{"formula": "orthorhombic K2CuAgHf2S6", "sg": "Amm2", "xc": "DFT (r2SCAN)", "remark": "doubtful", "directionally averaged hole effective mass (harmonic mean) [mₑ]": 0.636}